DFT results

am-InGaZnO4, O atom (neighbours Ga at 1.81 Å (which has 4 O), Ga at 1.86 Å (4 O), In at 2.23 Å (6 O); 2.62 Å from the defect) at an O vacancy (charge +2; the missing O was bonded to 1 In, 1 Ga and 2 Zn; nearest metals Zn at 1.9 Å, Ga at 2.1 Å, Zn at 2.5 Å, In at 3.0 Å and Ga at 3.1 Å), broadening of 1 eV, energy axis shifted so the ZnO peak matches experiment by LAK with a full core hole on r2SCAN geometries (remark: such values missed their lab check; a learned potential made the glass) -> onset energy of the oxygen K-edge NEXAFS spectrum at the 0.25 Mb level 532.26 eV, O K-edge XAS centroid (528–548 eV) 538.75 eV, photon energy of the 1st of 2 absorption maxima at the oxygen K edge 534.0 eV, O K-edge NEXAFS peak energy (2nd peak out of 2) 541.4 eV
amorphous In-Ga-Zn oxide (In:Ga:Zn = 3:1:2), O atom (neighbours Ga at 1.83 Å (which has 5 O), In at 2.08 Å (5 O), In at 2.11 Å (6 O)), defect-free, quenched sample 2, 1 eV broadening, energy scale calibrated to ZnO's measured peak by r2SCAN with a full core hole (remark: such values missed their lab check; a learned potential made the glass) -> onset energy of the oxygen K-edge NEXAFS spectrum at the 0.25 Mb level 532.25 eV, O K-edge XAS centroid (528–548 eV) 538.96 eV, photon energy of the 1st of 4 absorption maxima at the oxygen K edge 534.1 eV, O K-edge NEXAFS peak energy (2nd peak out of 4) 536.3 eV, oxygen K-edge NEXAFS peak position (3rd peak out of 4) 540.7 eV, photon energy of the 4th of 4 absorption maxima at the oxygen K edge 545.0 eV
amorphous indium-zinc oxide (1:3 In:Zn), O atom (neighbours Zn at 1.94 Å (which has 4 O), Zn at 2.00 Å (4 O), In at 2.12 Å (6 O), In at 2.15 Å (6 O)), undefected host, quenched structure no. 4, broadening width 1 eV, energies corrected to reproduce the experimental peak in ZnO by r2SCAN with half a core hole (remark: such values missed their lab check; a learned potential made the glass) -> onset energy of the oxygen K-edge NEXAFS spectrum at the 0.25 Mb level 532.26 eV, O K-edge XAS centroid (528–548 eV) 538.79 eV, photon energy of the 1st of 2 absorption maxima at the oxygen K edge 534.4 eV, O K-edge NEXAFS peak energy (2nd peak out of 2) 538.6 eV
amorphous In-Ga-Zn-O (In:Ga:Zn = 1:3:2), O atom (neighbours Ga at 1.90 Å (which has 5 O), In at 2.09 Å (5 O), In at 2.22 Å (6 O)), undefected host, quenched structure no. 2, broadening width 1 eV, energies corrected to reproduce the experimental peak in ZnO by LAK with a full core hole on r2SCAN geometries (remark: such values missed their lab check; a learned potential made the glass) -> onset energy of the oxygen K-edge NEXAFS spectrum at the 0.25 Mb level 531.42 eV, O K-edge XAS centroid (528–548 eV) 538.56 eV, photon energy of the 1st of 4 absorption maxima at the oxygen K edge 533.0 eV, O K-edge NEXAFS peak energy (2nd peak out of 4) 541.3 eV, oxygen K-edge NEXAFS peak position (3rd peak out of 4) 543.2 eV, photon energy of the 4th of 4 absorption maxima at the oxygen K edge 546.2 eV
amorphous In-Ga-Zn oxide (In:Ga:Zn = 1:1:2), O atom (neighbours Ga at 1.83 Å (which has 4 O), Zn at 1.89 Å (4 O), Zn at 1.95 Å (4 O)), defect-free, quenched sample 1, 1 eV broadening, energy scale calibrated to ZnO's measured peak by LAK with a full core hole on r2SCAN geometries (remark: such values missed their lab check; a learned potential made the glass) -> onset energy of the oxygen K-edge NEXAFS spectrum at the 0.25 Mb level 532.32 eV, O K-edge XAS centroid (528–548 eV) 538.53 eV, photon energy of the 1st of 3 absorption maxima at the oxygen K edge 536.0 eV, O K-edge NEXAFS peak energy (2nd peak out of 3) 541.7 eV, oxygen K-edge NEXAFS peak position (3rd peak out of 3) 545.9 eV
amorphous In-Ga-Zn oxide (In:Ga:Zn = 1:3:6), O atom (of a hydroxyl; neighbours Zn at 1.94 Å (which has 3 O), Zn at 2.01 Å (4 O), Zn at 2.15 Å (4 O); H at 0.994 Å; 0.99 Å from the defect) at interstitial H (charge +1; as a hydroxyl; nearest metals Zn at 2.4 Å, Zn at 2.5 Å, Zn at 2.5 Å, Zn at 2.6 Å and Ga at 2.8 Å), 1 eV broadening, energy scale calibrated to ZnO's measured peak by r2SCAN with half a core hole (remark: such values missed their lab check; a learned potential made the glass) -> onset energy of the oxygen K-edge NEXAFS spectrum at the 0.25 Mb level 533.79 eV, O K-edge XAS centroid (528–548 eV) 540.21 eV, photon energy of the 1st of 2 absorption maxima at the oxygen K edge 535.6 eV, O K-edge NEXAFS peak energy (2nd peak out of 2) 540.1 eV
amorphous In-Ga-Zn-O (In:Ga:Zn = 5:1:3), O atom (of a hydroxyl; neighbours In at 2.18 Å (which has 6 O), In at 2.20 Å (5 O), Zn at 2.33 Å (5 O); H at 0.983 Å; 0.98 Å from the defect) at interstitial H (charge +1; as a hydroxyl; nearest metals In at 2.5 Å, In at 2.7 Å, Zn at 2.8 Å, In at 2.9 Å and In at 3.0 Å), broadening of 1 eV, energy axis shifted so the ZnO peak matches experiment by LAK with a full core hole on r2SCAN geometries (remark: such values missed their lab check; a learned potential made the glass) -> onset energy of the oxygen K-edge NEXAFS spectrum at the 0.25 Mb level 533.34 eV, O K-edge XAS centroid (528–548 eV) 539.12 eV, photon energy of the 1st of 2 absorption maxima at the oxygen K edge 535.6 eV, O K-edge NEXAFS peak energy (2nd peak out of 2) 540.0 eV
amorphous Ga2O3, random O atom, defect-free by r2SCAN with half a core hole (remark: such values missed their lab check; a learned potential made the glass) -> ⟨E_onset⟩ of the O K edge (mean of 32 sites, σ_abs = 0.25 Mb, broadening 1 eV, aligned to exp. ZnO peak) 532.98 eV, photon energy at which the O K-edge absorption cross-section rises to 0.25 Mb (lowest of 32 sites, 1 eV broadening, calibrated on the experimental ZnO peak) 532.26 eV, upper end of the range of oxygen K-edge onsets across 32 sites (defined at 0.25 Mb, 1 eV spectral broadening, energy axis calibrated with the measured ZnO peak) 533.96 eV, spread (1 s.d.) of the X-ray absorption onset at the oxygen K edge among 32 sites 0.34 eV, arithmetic mean of the oxygen K-edge onsets of the 28 sites whose bonding environment is 3 Ga (defined at 0.25 Mb, 1 eV spectral broadening, energy axis calibrated with the measured ZnO peak) 533.01 eV, arithmetic mean of the oxygen K-edge onsets of the 4 sites whose bonding environment is 4 Ga (defined at 0.25 Mb, 1 eV spectral broadening, energy axis calibrated with the measured ZnO peak) 532.81 eV